Compound & Case & Method & Remark & Lower limit of log10 of the uptake rate on oxidised Cu over that on SiOCH at 150 °C & Upper limit of log10 of the uptake rate on oxidised Cu over that on SiOCH at 150 °C \\
\hline
model Cu native oxide (Cu$_{2}$O(100), [μ-OH] = 5.6 nm⁻²) vs. model SiOCH (methylated a-SiO$_{2}$, [Si-CH$_{3}$] = 2.8 nm⁻², [OH] = 1.4 nm⁻²) & initial uptake of bis(ethylcyclopentadienyl)ruthenium after the inhibitor acetylacetone (enol) (100 Pa; a full layer wherever it stays), under 10 Pa of precursor & transition-state theory on r2SCAN+rVV10 (no better than guessing on published processes) & this method missed its lab check on sticking probabilities; first steps on ideal surfaces, not a film's selectivity; one patch of a glass that a learned potential made; the limits are for a further step that takes 1 s or no time; the slab may have a lower form; this approach missed its lab check on selectivity; uptake on SiOCH may be too high; uptake on oxidised Cu may be too low & -16.9 & -7.2 \\